DFT results

* grain boundary diffusion of Pt along the Σ5 (310)[001] symmetric tilt grain boundary in fcc Cu: RPBE (remark: the same calculation in r2SCAN missed its lab check) [001] diffusion activation energy, migration plus any defect formation 1.07 eV, [1-30] diffusion activation energy, migration plus any defect formation 1.21 eV, activation energy in the easiest direction minus the bulk value -0.98 eV, difference between grain-boundary and bulk activation energies plus segregation energy (lowest-barrier direction) -1.18 eV